Simulation summary

[r2SCAN meta-GGA] tetragonal ScZrGe in P4/nmm: electron-phonon resistivity at 300 K = 46.4 μΩ-cm
[DFT (PBEsol)] trigonal Zr6N2O in P-31m: electron-phonon resistivity at 300 K = 68.1 μΩ-cm
[r2SCAN meta-GGA] orthorhombic ordered Ta0.75Nb0.25W0.5Mo0.5 in Pmm2: electron-phonon resistivity at 300 K = 5.8 μΩ-cm
[r2SCAN meta-GGA] Zr3In in P63/mmc: electron-phonon resistivity at 300 K = 55.6 μΩ-cm
[r2SCAN meta-GGA] Ti3V in Cmcm (remark: doubtful): electron-phonon resistivity at 300 K = 150.0 μΩ-cm
[DFT (PBEsol)] tetragonal WPd4 in I4/m: electron-phonon resistivity at 300 K = 25.1 μΩ-cm
[r2SCAN meta-GGA] cubic YMgAl4 in F-43m (remark: doubtful: two programs disagree under PBEsol): electron-phonon resistivity at 300 K = 36.3 μΩ-cm
[DFT (PBEsol)] tetragonal W2InSi3 in P4mm: electron-phonon resistivity at 300 K = 32.8 μΩ-cm